First-principles data

r2SCAN+rVV10 run on α-quartz SiO2(0001) surface at a geminal hydroxyl coverage of 9.7 nm⁻², surface O atom (bonded to H, and to C of the adsorbate; accepting an H bond from O, donating an H bond to O; 0.7 Å above the adsorbate-free surface's top heavy atom) beside reacted CF2 (turned into CHF2O (with OH from the slab, on Si)), adsorbed at a surface density of 0.70 × 10¹⁴ per cm² (remark: other products may be lower) finished: interatomic distance between bonded O and H atoms = 0.99 Å, d(O–C_ads) = 1.36 Å, length of the hydrogen bond donated to oxygen, measured between H and the acceptor = 1.74 Å, accepted H-bond length (H···acceptor, O donor) = 1.78 Å
r2SCAN run on Si3Ge (P-4m2) with Sb on 3.12% of the Ge sites (3.8×10²⁰ cm⁻³), ordered alloy, periodic array of neutral dopants, at the undoped r2SCAN lattice, no spin-orbit coupling (remark: not checked against measurements; the sampled k-points may miss some valleys) finished: EF − EC = 0.307 eV
HSE06 on r2SCAN geometries run on amorphous InGaZnO4 of low density (5.24 g/cm³), Zn atom (neighbours O at 1.93, 1.94 and 2.06 Å; nearest metal Zn at 2.86 Å; 1.97 Å from the defect) at an O vacancy (charge +1; the missing O was bonded to 1 Ga and 2 Zn; nearest metals Ga at 1.8 Å, Zn at 2.0 Å, Zn at 2.2 Å, Zn at 3.0 Å and Ga at 3.6 Å) (remark: a learned potential made the glass; this form is never the stable one in HSE06) finished: s-projected atomic spin population (PAW sphere) = 0.031 electrons, np↑ − np↓ within the atomic PAW sphere = 0.031 electrons, d-projected spin population within the atomic PAW sphere = 0.006 electrons
r2SCAN+rVV10//rev-vdW-DF2 run on the reaction CCHO* → CCO* + H* on Ru(10-15) (remark: the same calculation in rev-vdW-DF2 missed its lab check) finished: barrier height from the adsorbed reactant to the transition state = 0.84 eV
transition-state theory on optB88-vdW//r2SCAN+rVV10 run on Cu2O(100) with 5.6 bridging OH per 100 Å² (model for the native oxide on copper), bis(cyclopentadienyl)dihydridomolybdenum adsorbed, 1.43 nm² periodic slab, gas held at 10 Pa (remark: not checked against measurements) finished: log10 of the equilibrium site occupancy (fraction of sites) by the intact molecule at 250 °C, neglecting reactions = -3.8
transition-state theory on rev-vdW-DF2//r2SCAN+rVV10 run on bare Mo(110) slab, HfCl4 adsorbed on a full inhibitor layer of butanal (bound by butanal → C4H7O* + ½ H2; 5.9 per nm²), less one molecule per cell,, 1.54 nm² periodic slab, gas held at 10 Pa (remark: not checked against measurements; the adsorbed precursor has a lower state, perhaps behind a barrier; with estimated vibrations) finished: log10 of the equilibrium site occupancy (fraction of sites) by the intact molecule at 250 °C, neglecting reactions = -10.0
r2SCAN+rVV10 on rescaled rev-vdW-DF2 geometries run on CuAl2(001) (θ phase, Al termination) with Ru on one top-plane Al site, Ru shifts off the site during geometry optimization (remark: the same calculation in rev-vdW-DF2 missed its lab check on pure metals; run without spin, though it may be magnetic) finished: substitution energy of Ru for Al relative to bulk Ru and bulk Al = -0.01 eV, segregation energy relative to the equivalent site 4.7 Å below the surface (negative if this site is favored) = 0.25 eV
RPBE//r2SCAN+rVV10 run on bare Cu(111) slab, H2 adsorbed on a full inhibitor layer of ethanethiol (bound by EtSH → C2H5S* + ½ H2; 6.1 per nm²), surface cell area 1.48 nm² (remark: r2SCAN+rVV10 missed its lab check on layers' densities and losses) finished: adsorption energy of the intact molecule, negative when bound = 0.01 eV
r2SCAN+rVV10 with HSE06 band edges run on zinc-blende InP (F-43m), Si on P's site, in the growth that favours it most, with chemical potentials relative to the elements of 0 eV for Si and -0.71 eV for P (remark: not checked against measurements) finished: formation energy at the VBM for charge state 0 = 1.57 eV, formation energy at the VBM for charge state -1 = 1.76 eV, E_form (EF at midgap) = 1.06 eV
rev-vdW-DF2 run on Ti(C2H5)Cl3 adsorbed on Al-terminated Al3Ti(110) finished: C–C bond length in the adsorbate = 1.54 Å, longest Ti-Cl bond length in the adsorbate = 2.47 Å
ωB97M-V/SMD//B3LYP-D4 run on intermediate in the aqueous oxidation of the Si-Si bond of Si(OH)-Si under the dimer of a nine-atom cage cut from Si(100) and capped with H (a cluster model of silicon) by H2O2, 3 further explicit waters, etchant at 1 mol/L, multistep oxidation; at this point: adduct finished: Wiberg bond index (WBI) for the Si-Si bond to the departing group = 0.89, intrinsic atomic orbital (IAO) charge on the Si center = 0.73 e, IAO charge on the leaving Si = 0.16 e
r2SCAN + spin-orbit coupling + Boltzmann transport with a constant mean free path run on Ir3Lu2Si5 (Ibam), geometry optimized at the r²SCAN level, axis convention c < a < b (remark: the same calculation in r2SCAN missed its lab check) finished: Hall carrier density at 295 K from the absolute value of the average Hall coefficient = 1.04 ×10²² cm⁻³, Hall mobility per nanometre of carrier mean free path (T = 295 K) = 1.69 cm²/(V s)
r2SCAN run on baddeleyite (zirconia), H interstitial defect next to a Cl-on-O substitution, charge +2, at a 3-fold site of O, C1 symmetry, local vibrational mode: the 2nd highest of 2, a bend or wag of H across its bond to O finished: fraction of the mode's kinetic energy localized on the defect's H atom = 0.86, mode kinetic energy fraction on O at 0.97 Å from the defect's H = 0.07
r2SCAN run on In-Ga-Zn oxide (amorphous, 2:3:1 metal atomic ratio), O atom (bonded to 2 In and 1 Ga; 2.90 Å from the defect) at an O vacancy (charge +2; the missing O was bonded to 1 In, 1 Ga and 1 Zn; nearest metals In at 2.8 Å, Zn at 2.9 Å, Ga at 3.1 Å, In at 3.3 Å and Ga at 3.5 Å) (remark: such values missed their lab check; a learned potential made the glass; includes a lasting rearrangement of the glass) finished: NQCC C_Q for ¹⁷O = 5.10 MHz, quadrupolar asymmetry parameter ηQ = 0.72
DD-r2SCAN run on monoclinic hafnium oxide (P2_1/c), vacant O site, O sublattice position coordinated by 3 Hf atoms, mean separation 2.08 Å, total spin magnetization 1 μB (charge state +1), 0 μB (charge state 0), metastable state of the 0 defect (remark: such values missed their lab check) finished: photoluminescence linewidth at 0 K for recombination of a conduction-band electron with the defect in charge state +1 = 0.47 eV
RPBE on rescaled r2SCAN geometries run on aluminum (Fm-3m), substitutional-interstitial Si-H pair (Si on the Al site), 108-site supercell, pair distance 1.91 Å, no shared host neighbors, H coordinated to 3 Al (remark: not checked against measurements; takes r2SCAN's k-mesh correction, which is too large for this functional) finished: binding energy (positive for attraction) = -0.059 eV
r2SCAN on HSE06 geometries run on wurtzite zinc oxide (P6_3mc), vacant Zn site next to a Ga-on-Zn substitution, charge 0, spin 1/2, about C1 symmetry, nucleus: Zn with 4 O at 1.94 to 2.00 Å, 2.0 Å from the atom with the most spin (remark: the isotropic part lacks core polarization) finished: ⁶⁷Zn isotropic hyperfine interaction A_iso = -18.8 MHz, ⁶⁷Zn dipolar hyperfine coupling T (A∥ = a_iso + 2T) = -2.15 MHz
rev-vdW-DF2 run on benzene adsorbed on bare W(110), non-dissociative adsorption, θ = 0.88 nm⁻² finished: shortest bond from adsorbate C to surface W = 2.20 Å
transition-state theory on r2SCAN+rVV10 (no better than guessing on published processes) run on Ru(0001) (clean) vs. a-SiO2 (4.1 OH nm⁻²), initial uptake of tetrakis(dimethylamido)molybdenum with no inhibitor, p_precursor = 10 Pa (remark: this method missed its lab check on sticking probabilities; first steps on ideal surfaces, not a film's selectivity; one patch of a glass that a learned potential made; the slab has a lower form; this approach missed its lab check on selectivity; uptake on Ru(0001) may be too high; uptake on SiO2 may be too high) finished: log10 of the ratio of the uptake rate on Ru(0001) to that on SiO2 at 150 °C = 0.0, log10 of the ratio of the uptake rate on Ru(0001) to that on SiO2 at 250 °C = 0.0, log10 of the ratio of the uptake rate on Ru(0001) to that on SiO2 at 350 °C = 0.0
ωB97M-V//ωB97X-D3(BJ) run on gaseous SiFClBrI, name: bromochlorofluoroiodosilane finished: Si 3s component of the MO hosting the attached electron after geometry relaxation of the anion = 28 %, I 5p component of the MO hosting the attached electron after geometry relaxation of the anion = 27 %, Br 4p component of the MO hosting the attached electron after geometry relaxation of the anion = 17 %, Si 3p component of the MO hosting the attached electron after geometry relaxation of the anion = 16 %, Cl 3p component of the MO hosting the attached electron after geometry relaxation of the anion = 5 %, proportion of the added electron's orbital lying outside the occupied shells of the free atoms at the optimized anion geometry = 4 %
r2SCAN+rVV10 run on clean TiN(100), RuO4 adsorbed on a full inhibitor layer of ethanethiol (bound by EtSH → C2H5S* + ½ H2; 5.0 per nm²), surface cell area 1.78 nm² (remark: the adsorbed precursor is ionized, so this holds only at about one per cell) finished: nearest-neighbour distance from the molecule's O to inhibitor H = 2.46 Å, h(Ru) of the precursor above the uppermost heavy atom of the unperturbed layer = 1.5 Å, adsorbate net charge from Bader analysis = -0.45 e
r2SCAN run on tetragonal (P42/nmc) ZrO2:Y with Y at a cation-site fraction of 6.25% and compensating V_O at an O-site fraction of 1.56%, Zr30Y2O63 SQS supercell, one configuration, matched to the polar phase's (111) plane at +2% biaxial strain, own lowest-energy orientation (remark: the same calculation in r2SCAN+rVV10 missed its lab check; the tetragonal cell is distorted, and is tetragonal only on average) finished: energy relative to the polar o-phase (Pca2_1) film = -7.2 meV per formula unit
r2SCAN-D4/SMD//B3LYP-D4 with 12 explicit outer waters run on [Y(H2O)8]³⁺(aq) + C5H7O2⁻(aq) ⇌ [Y(C5H7O2)(H2O)6]²⁺(aq) + 2 H2O, ligand, in any protonation state: acetylacetonate (remark: the same calculation in ωB97M-V/SMD missed its lab check; the method's mean absolute error on like measurements is 1.9 log units) finished: log10 of the stability constant at 25 °C = 8.4
r2SCAN+rVV10 run on Mg,O-codoped wurtzite AlN with 2.08% of the cation sites occupied by Mg and 2.08% of the anion sites by O, 0 GPa, Al47MgN47O quasirandom supercell, single configuration finished: average AIM (Bader) charge of Al = 2.50 e, average AIM (Bader) charge of Mg = 1.70 e, average AIM (Bader) charge of N = -2.50 e, average AIM (Bader) charge of O = -1.79 e
HISS run on Ga replacing Al near the interface of an amorphous Al2O3 layer on amorphous InGaZn4O7, 0.1 Å into the amorphous InGaZn4O7 from interface 1, at a site bonded to 5 O, Fermi level at the VBM of amorphous InGaZn4O7, against α-Ga and fcc Al (remark: one site in one model; a hybrid's energy for a metal is a doubtful reference; not checked against measurements) finished: ΔEf, charge state 0 = 2.91 eV
optB88-vdW//rev-vdW-DF2 run on breakdown of SiCl3CH2CHCH2 already adsorbed on Co/Si-terminated CoSi2(110) into CH2CHCH2* and SiCl3* (remark: not checked against measurements) finished: surface reaction energy ΔE, each adsorbate in its own cell = -0.19 eV
transition-state theory on RPBE with r2SCAN+rVV10's prefactor run on a single Si adatom on bare C54-TiSi2(001) (remark: the same calculation in r2SCAN+rVV10 missed its lab check on barriers; the thin slab distorts; the surface is metastable, as it has a lower form) finished: per-path rate constant for hopping in the lowest-barrier direction at 25 °C = 0.00026 s⁻¹, per-path rate constant for hopping in the lowest-barrier direction at 100 °C = 0.49 s⁻¹, per-path rate constant for hopping in the lowest-barrier direction at 250 °C = 2700 s⁻¹, per-path rate constant for hopping in the lowest-barrier direction at 400 °C = 320000 s⁻¹
harmonic transition-state theory on optB88-vdW//rev-vdW-DF2 run on the reaction TiCpCl* → TiCl* + (Cp)* on Al-terminated γ-TiAl(110) (remark: the same calculation in rev-vdW-DF2 missed its lab check on barriers; the saddle has no imaginary mode on a rigid slab) finished: log10(k1/s⁻¹), forward step, T = 200 °C = -4.4, log10(k1/s⁻¹), forward step, T = 300 °C = -1.2, log10(k1/s⁻¹), forward step, T = 400 °C = 1.0, log10 of the backward rate constant in site⁻¹ s⁻¹ at 300 °C and unit coverages = 9.6
PBE0-D3(BJ) run on gaseous CoCl2(CO) (remark: a ground state's spin is unsure) finished: total dipole moment = 3.15 D, E(HOMO) = -8.20 eV, theoretical HOMO-LUMO energy gap = 4.29 eV, vibrational zero-point energy = 24.5 kJ/mol, standard-state entropy at 298 K = 371 J/(mol K), calculated harmonic wavenumber of the strongest IR absorption band = 2276 cm^-1
LDA run on monoclinic Hf0.5Zr0.5O2 (P21/c) alloyed with Y and P at 9.38% and 9.38% of the metal sites, respectively, 0 GPa, Hf13Zr13Y3P3O64 quasirandom supercell, single configuration (remark: not checked against measurements; a more distorted form of the stress-free monoclinic phase is lower) finished: mean optical dielectric constant = 4.92
r2SCAN-D4//ωB97X-D3(BJ) run on gaseous AlCpH2, name: (cyclopentadienyl)dihydridoaluminium (remark: not checked against measurements; the ion is at best metastable) finished: adiabatic electron affinity (rearranged anion) = 0.31 eV, vertical detachment energy of the rearranged anion = 1.35 eV
r2SCAN run on excess Li atom in non-crystalline SrTiO3, q = +1 e, averaged over the simulation cells (remark: a learned potential made the glass) finished: Q_Bader(Li) at the saddle point of the migration path = 0.89 e, M_tot at the migration TS = 0 μB, dNN(Li) at the migration transition state = 1.83 Å, elastic strain energy of the glass network at the migration transition state = 1.39 eV